DFT results

Task: estimate the LDA result for Y₆InBiC₂ (Fm3̄m, cubic).
Answer: theoretical Eg 0.00 eV

Q: What does r²SCAN give for Cu₄Zn₃Al (I4/mmm, tetragonal) (remark: without LO-TO splitting)?
A: The highest optical phonon frequency at Γ is 295 cm^-1.

Q: What does EAM (force field) give for Ta₃ZrW₂ (P4/mmm, tetragonal) (remark: without LO-TO splitting)?
A: The highest optical phonon frequency at Γ is 191 cm^-1.

Q: What does GGA-PBEsol give for Y₂PtAu (Amm2, orthorhombic) (using the Y₂PtCu cell parameters)?
A: The ρ(300 K) is 17.2 μΩ cm.

Q: What does HSE06 give for Zr₂Si₃C₄Ge (R3m, rhombohedral) (under 6 GPa pressure)?
A: The D(E) averaged from about 0.2 eV below to about 0.2 eV above EF is 0.245 states/eV per atom.

Q: What does HSE06 give for Ti₂Cr (Cmcm, orthorhombic) (remark: doubtful: the cell is unstable against strain in DFT)?
A: The G_Hill is 41.40 GPa, the Young's modulus (Voigt–Reuss–Hill average) is 113.3 GPa, the Poisson's ratio (Hill) is 0.368, the longitudinal sound velocity vl (polycrystalline) is 6.043 km/s, the transverse sound velocity vt of the polycrystalline aggregate is 2.762 km/s and the Debye characteristic temperature from elastic data is 375.3 K.

Task: estimate the r²SCAN result for Ta₈Al₂SiGe (P422, tetragonal).
Answer: heat of formation -0.37 eV per atom

Q: What does HSE06 give for PbSn₅Te₆ (C2/m, monoclinic)?
A: The volume is 32.5 Å³ per atom.